DFT results

According to BSE on r2SCAN, H₃B₃O₃ (R3) has a linear dichroism at the O 1s absorption edge of 7.194 Mb and a BSE core-exciton binding energy of the first O K-edge peak of 3.7 eV.
At the BSE on r2SCAN level, H₂OF₃ (C2) shows a linear dichroism at the O 1s absorption edge of 10.995 Mb and a BSE core-exciton binding energy of the first O K-edge peak of 7.8 eV.
According to BSE on r2SCAN, hexagonal lithium iodate has a linear dichroism at the O 1s absorption edge of 1.266 Mb and a BSE core-exciton binding energy of the first O K-edge peak of 2.6 eV.
According to BSE on r2SCAN, arsenous acid (R3) has a linear dichroism at the O 1s absorption edge of 2.8 Mb and a BSE core-exciton binding energy of the first O K-edge peak of 3.2 eV.